First-principles data

We ran HSE on CuAuSeS₃ [P2₁/m] and found that its volume is 21.0 Å³ per atom.